Compound	Symmetry	System	Theory	Remark	Result
GaZnAg6	P4/mmm, no. 123	neutral Zn-site vacancy (VZn), 32-atom cell	HSE06	-	density of states within about 0.4 eV of the Fermi level 0.251 states/eV per atom
Nb2S	C2/m, no. 12	substitutional N impurity at the S site (NS) (site 1 of 2), 1 in 12	HSE06	doubtful: it includes the strain energy of another functional's geometry	substitution energy 1.67 eV
Ga5AlN6	Pm	neutral Ga vacancy (site 5 of 5), 24-atom cell, from the pure elements	r2SCAN+D3(BJ)	doubtful: it includes the strain energy of another functional's geometry	formation energy 7.31 eV
Zr6MoRh	I4/mmm	(100) surface, 7.0 Å film	PBEsol	-	density of states within about 0.2 eV of the Fermi level 0.949 states/eV per atom
La2Rh3Zn	P63/mmc	-	r2SCAN	-	volume 19.0 Å³ per atom
LaCo5P3	Cmcm	Cl substituting for P (6-fold site), 1 in 12	r2SCAN	-	density of states within about 0.4 eV of the Fermi level 0.653 states/eV per atom
AlIn2Zr	I4/mmm, no. 139	(100) slab, 10.3 Å film	r2SCAN	-	work function 4.24 eV
In2La6N	Fm-3m, no. 225	(111) slab, 5.8 Å film	HISS	-	work function 3.00 eV
TaNiSi	P-62m	(10-10) surface, 10.6 Å film	HSE06	-	calculated band gap 0.00 eV
La2NSeF	C2/m, no. 12	(110) slab, 11.4 Å film	HSE06	-	electron affinity 2.14 eV
Mo2Nb	I4/mmm, no. 139	-	PBEsol	-	elastic Debye temperature 431.8 K
PdNb2Zr2	I4/mmm, no. 139	-	r2SCAN	-	density of states within about 0.4 eV of the Fermi level 0.868 states/eV per atom
tetragonal TiSnO3	P4mm, no. 99	-	PBEsol	-	shear modulus (Hill average) 38.73 GPa; Young's modulus (Hill average) 99.29 GPa; elastic constant C11 198.3 GPa; elastic constant C12 89.21 GPa; elastic constant C13 60.39 GPa; elastic constant C33 55.23 GPa
SrMg5In6	-	(010) film, about 7 Å thick ({110} on the underlying tetragonal axes), with Al for the outermost In	MGGAC	doubtful	density of states within about 0.2 eV of the Fermi level 0.546 states/eV per atom
RuCu2O5	C2/m	-	r2SCAN+D3(BJ)	-	density of states within about 0.4 eV of the Fermi level 0.556 states/eV per atom
Sr2AgAl	P21/m	(010) surface, 7.0 Å film	HSE06	-	calculated band gap 0.00 eV